First-principles data

1. triclinic NaLiAs2S4 (space group P1, No. 1): r2SCAN meta-GGA energy of formation -0.70 eV per atom